Calculated properties

compound, space group, theory, result
MnGa2WO8, "Cmmm, no. 65", r2SCAN+U shifted to the HSE06 gap, refractive index in the long-wavelength limit 2.34; high-frequency relative permittivity 5.49; index of refraction n for 589 nm light 2.47; birefringence in the long-wavelength limit 0.269; optical birefringence at 589 nm 0.315; direct-transition absorption onset at α = 1 × 10⁴ cm⁻¹ 2.98 eV
SrSn3O4, "P-62c, no. 190", r2SCAN with spin–orbit coupling, energy separation of the spin-split valence bands 0.00 meV; CB spin splitting 0.00 meV
Hg3HfO2F6, "R-3m, no. 166", r2SCAN+rVV10, calculated direct band gap 1.14 eV; calculated band gap including spin-orbit coupling 1.13 eV
Ca2Pd4Sn3Bi, P-4m2, r²SCAN, magnitude of e²qQ/h at the Bi site 383 MHz; highest ν_NQR(Bi) 63.8 MHz
PrPt2B2C, "I4/mmm, no. 139", r²SCAN, mean Bader basin volume V_Bader of Pr 17.9 Å^3; mean Bader basin volume V_Bader of Pt 18.4 Å^3; mean Bader basin volume V_Bader of B 5.2 Å^3; mean Bader basin volume V_Bader of C 15.1 Å^3
LaRh2GeSi, I4mm, r²SCAN, volume-normalised absorption cross-section of a small spherical particle in water over 400–700 nm 17 μm²/μm³; volume-normalised absorption cross-section of a small spherical particle in water over 700–1350 nm 7.0 μm²/μm³
V2FePt, "P4/mmm, no. 123", r²SCAN, d_NN(V–Fe) 2.48 angstrom; closest Pt–Pt contact distance 2.72 angstrom
C6H4Br2ClN, "P2_1/c, no. 14", HSE, calculated direct band gap 4.17 eV; calculated band gap including spin-orbit coupling 4.09 eV
Cs3RbMn2I8, "P-3m1, no. 164", r2SCAN+U+rVV10, average net Bader charge per Cs atom 0.86 e; average net Bader charge per Rb atom 0.79 e; average net Bader charge per Mn atom 1.17 e; average net Bader charge per I atom -0.72 e
Zn5Ga2, "Ibam, no. 72", r²SCAN, electric field gradient V_zz at Ga 1.08 ×10²¹ V/m²; asymmetry parameter of the electric field gradient at Ga 0.87; magnitude of e²qQ/h at the Ga site 4.48 MHz; highest ν_NQR(Ga) 2.51 MHz
Hf2Ni4ZnAl, "P-3m1, no. 164", r²SCAN, V/N 14.1 Å³/atom
DyNiGe3, Cmmm, r²SCAN, reflectance at a wavelength of 450 nm 50 %; reflectance at a wavelength of 550 nm 54 %; reflectance at a wavelength of 633 nm 56 %; reflectance at a wavelength of 650 nm 57 %